First-principles data

compound & symmetry & experiment & method & remark & result \\
\hline
Cs$_{2}$MoLiF$_{6}$ & #225 & - & MACE-MPA-0 (machine-learned potential) & doubtful: the cell is unstable against strain in DFT & elastic constant C11 30.93 GPa; elastic constant C12 32.85 GPa; elastic constant C44 26.59 GPa \\
Ge2SbAlTe5 & P3m1 & - & DFT (LDA) & doubtful & elastic constant C11 30.72 GPa; elastic constant C12 92.70 GPa; elastic constant C13 28.60 GPa; elastic constant C33 57.59 GPa; elastic constant C44 -126.0 GPa \\
PbAl2SnO6 & P4/mmm & - & PET-OMat-S (machine-learned potential) & - & elastic constant C11 213.7 GPa; elastic constant C12 166.9 GPa; elastic constant C13 110.7 GPa; elastic constant C33 281.0 GPa; elastic constant C44 -6.32 GPa \\
Li2O & Pn-3m & - & MACE-MPA-0 (machine-learned potential) & doubtful: the cell is unstable against strain in DFT & elastic constant C11 32.45 GPa; elastic constant C12 41.24 GPa; elastic constant C44 29.45 GPa \\
Al$_{3}$Sb & #139 & - & PET-OMat-S (machine-learned potential) & - & elastic constant C11 66.26 GPa; elastic constant C12 74.47 GPa; elastic constant C13 39.44 GPa; elastic constant C33 63.31 GPa; elastic constant C44 -1.34 GPa \\
Hf$_{3}$NbS$_{8}$ & #121 & - & SevenNet-l3i5 (machine-learned potential) & - & elastic constant C11 89.33 GPa; elastic constant C12 161.0 GPa; elastic constant C13 58.94 GPa; elastic constant C33 150.7 GPa; elastic constant C44 -31.23 GPa \\
BaSnO$_{2}$F$_{2}$ & #160 & - & SevenNet-0 (machine-learned potential) & - & elastic constant C11 84.45 GPa; elastic constant C12 138.9 GPa; elastic constant C13 86.47 GPa; elastic constant C33 168.7 GPa; elastic constant C44 48.77 GPa \\
Sc3BN4 & R-3m & - & PET-MAD-S 1.6 (machine-learned potential) & doubtful: the cell is unstable against strain in DFT & elastic constant C11 -411.5 GPa; elastic constant C12 928.2 GPa; elastic constant C13 118.1 GPa; elastic constant C33 463.1 GPa; elastic constant C44 -430.4 GPa \\
lanthanum scandate & #156 & - & MACE-MPA-0 (machine-learned potential) & - & elastic constant C11 78.96 GPa; elastic constant C12 228.8 GPa; elastic constant C13 89.13 GPa; elastic constant C33 175.2 GPa; elastic constant C44 6.38 GPa \\
MoCo2Al & P4/mmm & - & DFT-PBEsol & doubtful: the cell is unstable against strain in DFT & elastic constant C11 410.8 GPa; elastic constant C12 119.5 GPa; elastic constant C13 156.3 GPa; elastic constant C33 330.4 GPa; elastic constant C44 102.4 GPa \\
SnZnO$_{2}$ & #115 & - & DFT-PBE & doubtful: the cell is unstable against strain in DFT & elastic constant C11 117.2 GPa; elastic constant C12 57.46 GPa; elastic constant C13 83.21 GPa; elastic constant C33 120.2 GPa; elastic constant C44 -127.6 GPa \\
rock-salt ZrC & Fm-3m & C11 = 472 GPa (cubic, single crystal, 298 K), Poisson's ratio = 0.2 (face-centred cubic), longitudinal speed of sound = 8.24 km/s (298 K) & DFT (LDA) & doubtful & elastic constant C11 522.0 GPa; Poisson's ratio (Hill average) 0.211; longitudinal speed of sound in a polycrystal 8.404 km/s \\
BeLa2Sb2Te & P-6m2 & - & PET-OMat-S (machine-learned potential) & doubtful: the cell is unstable against strain in DFT & elastic constant C11 42.01 GPa; elastic constant C12 22.86 GPa; elastic constant C13 28.30 GPa; elastic constant C33 78.04 GPa; elastic constant C44 -12.17 GPa \\
TaSiC$_{2}$ & #156 & - & MACE-MPA-0 (machine-learned potential) & - & elastic constant C11 273.5 GPa; elastic constant C12 130.0 GPa; elastic constant C13 128.7 GPa; elastic constant C33 309.3 GPa; elastic constant C44 2.91 GPa \\
Ni & Fm-3m & C11 = 261 GPa, C12 = 151 GPa, C44 = 124.7 GPa (cubic, single crystal, 298 K), Poisson's ratio = 0.31 (293 K), longitudinal speed of sound = 5700 m/s, or 5.7 km/s (293 K), transverse speed of sound = 2960 m/s (from measured elastic properties) & DFT-PBE & - & elastic constant C11 270.0 GPa; elastic constant C12 153.5 GPa; elastic constant C44 127.7 GPa; Poisson's ratio (Hill average) 0.291; longitudinal speed of sound in a polycrystal 5.991 km/s; transverse speed of sound in a polycrystal 3.251 km/s \\
Cs$_{2}$SnCdI$_{6}$ & #83 & - & PET-OMat-S (machine-learned potential) & - & elastic constant C11 15.98 GPa; elastic constant C12 5.65 GPa; elastic constant C13 17.60 GPa; elastic constant C33 24.88 GPa; elastic constant C44 5.59 GPa \\